* the reaction Ir(CH2CHCHCH2)(Cp)* → Ir(CH2CHCCH2)(Cp)* + H* on Ir(211) precovered with 7.7 O per nm², 1.82 nm² cell: r2SCAN+rVV10//rev-vdW-DF2 (remark: the same calculation in rev-vdW-DF2 missed its lab check on clean surfaces' barriers; the barrier may be too high, as the path starts above the reactants' lowest state) transition-state energy relative to the adsorbed reactant 1.44 eV, energy of the activated complex relative to the reactant in the gas phase -1.60 eV
* splitting of Ru(acac)* into Ru(CH3C(O)CHC(CH2)O)* and H* on the (10-11) surface of ruthenium, acac: acetylacetonate: rev-vdW-DF2 (remark: this method missed its lab check; close to its periodic image, so may depend on the cell's size) transition-state energy relative to the adsorbed reactant 0.20 eV
* CH2CO* → CH2* + CO* on Rh(100): r2SCAN+rVV10//rev-vdW-DF2 (remark: the same calculation in rev-vdW-DF2 missed its lab check) transition-state energy relative to the adsorbed reactant 0.77 eV, energy of the activated complex relative to the reactant in the gas phase -1.86 eV